1. tetragonal ordered Ba0.5Sr0.5Hf0.5Zr0.5O3 (space group P4/mmm), La_Zr defect, 1 out of 4: GGA-PBEsol substitution energy E_sub 4.86 eV
2. TiHf2C2N (space group I4mm), Zr substituting for Hf (next to 2 C and 4 N), 1 in 10: PET-OMAD-S (machine-learned potential) substitution energy E_sub 0.12 eV
3. monoclinic As2In3Sb (space group Pm), Si_In defect (site 3 of 6), 1 out of 12: GGA-PBE (remark: doubtful) substitution energy E_sub 1.08 eV
4. rhombohedral ordered Si0.5Sn0.5 (space group R-3m), Ga_Si defect, 1 out of 14: DFT-LDA (remark: doubtful: it includes the strain energy of another functional's geometry) substitution energy E_sub -0.76 eV
5. trigonal ordered In0.75Ga0.25N (space group P3m1), Mg_Ga defect, 1 out of 4: GGA-PBE substitution energy E_sub 0.35 eV
6. germanium, As_Ge defect, 1 out of 32: r²SCAN substitution energy E_sub 0.72 eV
7. hexagonal BaPtSb (space group P-6m2), Pb_Sb defect, 1 out of 8: PET-OMat-S (machine-learned potential) substitution energy E_sub 1.12 eV
8. cubic ordered Sn0.125Si0.875 (space group P-43m), C_Si defect (next to 3 Si and 1 Sn), 1 out of 28: r²SCAN (remark: doubtful: it includes the strain energy of another functional's geometry) substitution energy E_sub 1.40 eV